First-principles data

Compound	Symmetry	System	Functional	Remark	Result
CdHgSe4Zn2	P3m1, trigonal	+1% biaxial strain in the (11-20) plane	MACE-MPA-0 (machine-learned potential)	-	volume 27.3 Å³ per atom
CdTe2Zn	I-42d, tetragonal	-	Stillinger-Weber (force field)	-	volume 31.1 Å³ per atom
Pd2SSe3	Pc, monoclinic	-	rev-vdW-DF2	-	shortest distance from S to its first shell of neighbours 2.285 Å; longest distance from S to its first shell of neighbours 2.380 Å
BiHf2KO6	Fm-3m, cubic	-	DFT-PBE	-	formation energy -2.47 eV per atom
GeSi7W4	Amm2, orthorhombic	-	DFT (r2SCAN)	-	lattice constant a 9.128 Å; lattice constant b 4.562 Å; lattice constant c 7.849 Å; density 10.21 g/cm³; mean distance to the nearest neighbour 2.592 Å; shortest distance from Si to its first shell of neighbours 2.578 Å
AsClMn2	P-6m2, hexagonal	-	hybrid DFT (HSE06)	-	calculated smallest direct gap 1.723 eV; largest spin moment on one atom 4.276 μB
LaNiIn2	Cmmm	+2.25% shear strain between [001] and [100]	DFT-PBEsol	-	mean distance to the nearest neighbour 2.734 Å; shortest distance from In to its first shell of neighbours 2.503 Å; longest distance from In to its first shell of neighbours 2.795 Å
GeO4Ti	Cmmm, orthorhombic	+0.5% biaxial strain in the (010) plane	DFT-PBEsol	doubtful	static dielectric constant 103.9